DFT results

## Sc$_{2}$Ru$_{3}$Zn (#166)
r²SCAN results
μ$_{0M}$: 0.19 T
DOS spin polarization at E$_{F}$: 13 %